Calculated properties

At the MACE-MPA-0+D3(BJ) (machine-learned potential) level, Al4ZnMgO8 in F-43m shows a heat of formation of -3.03 eV/atom.
At the DFT (PBE) level, the (110) surface of BSb in F-43m (3.7 Å film) shows a surface energy of 0.91 J m⁻².
Experimentally, Mo (Im-3m) has a vacancy formation energy of 3 eV (monovacancy formation enthalpy, positron annihilation). At the spline MEAM (force field) level, the neutral vacancy (V_Mo) in Mo (54-atom supercell, referenced to the pure elements) shows a formation energy of 2.99 eV.
At the DFT (PBEsol) level, the (10-10) surface of L11 PtCu in R-3m (6.3 Å film) shows a D(E) averaged from about 0.2 eV below to about 0.2 eV above E_F of 0.857 states/eV per atom.
At the RPBE level, neutral antisite C on the Si sublattice (C_Si) (next to 4 Ge) in Si3CGe2 in P3m1 (24-atom supercell, referenced to the pure elements) (remark: doubtful: it includes the strain energy of another functional's geometry) shows a formation energy of 0.50 eV.
According to rSCAN, a neutral missing H atom (V_H) (site 1 of 2) in H2Mg2SiO5 in Cm (simulation box of 40 atoms) (remark: doubtful: a label or description may not fit the structure that was computed) has a maximum local spin moment of 0.726 μ_B.
According to DFT (PBE), the neutral P self-interstitial (P_i) in B2PSb in P3m1 (simulation box of 36 atoms) has a maximum atomic displacement in the host lattice of 0.623 angstrom.
At the PET-OMat-S (machine-learned potential) level, Pt4Bi5P3 in R3 shows a B_0 of 103 GPa.
At the PW91 level, the (11-20) surface of InBNP in P3m1 (8.4 Å film) shows a CBM depth below vacuum of 4.29 eV.
According to RPBE, Bi incorporated on the Ti sublattice (Bi_Ti) (site 2 of 2) in Ti2WHfO8 in Cmm2 (1/4 substitution) (remark: doubtful) has a D(E) averaged from about 0.4 eV below to about 0.4 eV above E_F of 0.359 states/eV per atom.
At the DFT (PBE) level, a sheet of CdCl2 in R-3m (3 layers) shows a CBM depth below vacuum of 4.32 eV.
At the WC level, the neutral Mg self-interstitial (Mg_i) in CdMgTe2 in P3m1 (36-atom supercell, referenced to the pure elements) shows a formation energy of 0.46 eV.
According to rev-vdW-DF2, a 2D form of Hf2S2SeTe in Pm (2 ML) (remark: doubtful) has a D(E) averaged from about 0.2 eV below to about 0.2 eV above E_F of 0.096 states/eV per atom.
At the MACE-MPA-0 (machine-learned potential) level, the Al4Sr(1 0 0) surface in I4/mmm (film thickness 6.6 Å) shows a surface energy of 0.85 J m⁻².
At the MACE-MPA-0 (machine-learned potential) level, In3PAsSb in P3m1 shows a Hill shear modulus of 19.29 GPa, an E_VRH of 51.28 GPa, a C11 of 81.47 GPa, a C12 of 36.31 GPa, a C13 of 31.77 GPa and a C33 of 87.61 GPa.
At the DFT (PBEsol) level, neutral F at an interstitial site (F_i) in Al2PbS4 in Cccm (simulation box of 28 atoms) shows a maximum atomic displacement in the host lattice of 0.650 angstrom.